First-principles data

Formula; System; Method; Remark; Shift of the vacuum level by the adsorbate (relative to the adsorbate-free surface) [eV]
bare monoclinic HfO2(001); intact adsorbed N2O, coverage 0.95 per nm²; r²SCAN on r²SCAN+rVV10 geometries; the surface is metastable, as it has a lower form; 0.25
TMS-functionalized α-cristobalite SiO2(101) with 2.4 O-TMS and 2.4 OH per nm²; intact adsorbed SiF2, adsorbate coverage of 0.61 per nm²; r²SCAN on r²SCAN+rVV10 geometries; "one of several forms of this termination; at best metastable, as a reacted form is lower"; 0.19